crystal; system; functional; mean distance between bonded manganese and carbon atoms [Å]; closest intermolecular H···H contact [Å]; shortest intermolecular d(O···C) [Å]; closest intermolecular O···O contact [Å]; shortest intermolecular d(Mn···O) [Å]
solid Mn(CO)5H; molecular crystal, space group C2/c, 4 formula units per primitive cell; rev-vdW-DF2; 1.831; 2.25; 3.15; 3.06; 3.91